First-principles data

1. Ta4W5 in I4/mmm: PET-OMat-S (machine-learned potential) compression modulus 240 GPa
2. Cs3H2F in Immm: DFT-PBEsol compression modulus 14 GPa
3. Ca3PClIBr in Pmmm: DFT-r2SCAN compression modulus 39 GPa
4. WRu2Al in Fm-3m: PET-MAD-S 1.6 (machine-learned potential) compression modulus 224 GPa